Q: What does SevenNet-l3i5 (machine-learned potential) give for Mn substituting for W in WMo2Al (P42/mmc) (1 in 8)?
A: The energy of substitution is 0.10 eV.

Q: What does HSE06 give for AuNaO$_2$ (#63)?
A: The enthalpy of formation is -0.69 eV atom⁻¹.

Q: What does PET-OMAD-S (machine-learned potential) give for the (001) facet of SnCdO$_2$ (#11) (15.3 Å slab)?
A: The surface formation energy is 0.60 J/m^2.

Task: estimate the HISS result for GaTlO$_2$ (#46).
Answer: calculated direct band gap 3.835 eV